r²SCAN gives Tl2BaCr2O8 [No. 166] a cell volume per atom of 16.4 Å³/atom.
r2SCAN+rVV10 gives CsBaPt4 [No. 216] a cell volume per atom of 21.1 Å³/atom.